Simulation summary

| Crystal | Space group | Case | Functional | Remark | Result | measured |
|---|---|---|---|---|---|---|
| ordered Zr0.5Ti0.5Si | Pmmm, orthorhombic | - | PET-OMat-S (machine-learned potential) | - | cell volume per atom 16.5 Å³/atom | - |
| Mn3Li2Na4O6 | C2/c, monoclinic | - | PBE+U | - | cell volume per atom 12.7 Å³/atom | - |
| BiSi3 | Im-3m | - | LDA (VWN) | doubtful | average electron speed at the Fermi level 8.925 10⁵ m/s | - |
| TiO2 | P6222, hexagonal | at the lattice parameters of GeO2 | PET-OMat-S (machine-learned potential) | without LO-TO splitting | top zone-centre optical mode 1093 cm^-1 | unstrained TiO2 (rutile, P42/mnm): highest zone-centre phonon = 826 cm⁻¹ (single crystal, B2g mode) |
| AlB5N3P3 | P-6m2 | - | HSE06@PBE | - | calculated smallest direct gap 0.934 eV | - |
| PbCo3C | Pm-3m, cubic | - | SevenNet-0 (machine-learned potential) | - | isotropic shear modulus μ (Hill approximation) 35.47 GPa; E_VRH 98.84 GPa; second-order elastic constant C11 210.6 GPa; second-order elastic constant C12 126.2 GPa; second-order elastic constant C44 31.60 GPa; ν (Hill average) 0.393 | - |
| ordered AlP0.75As0.25 | I-42m, tetragonal | (001) biaxial strain, ε = -1% | HSE06@PBE | - | calculated band gap Eg 2.01 eV | - |
| ReCrCa2O6 | Fm-3m, cubic | at the lattice parameters of Sr2CrReO6 | GGA-PBE | doubtful | magnetization M 0.10 μB/atom | - |